First-principles data

crystal & symmetry & system & functional & result \\
\hline
W9Nb & R-3m, no. 166 & (10-11)-oriented surface & r²SCAN & surface energy σ 3.7 J m-2 \\
Ca2SnO4(010) [Pbam] with a CaF2(111) [Fm-3m] overlayer & - & - & r²SCAN+rVV10 & ideal work of separation 0.990 J m-2; shortest interatomic distance across the interface 2.27 Å; interfacial dipole 0.978 eV \\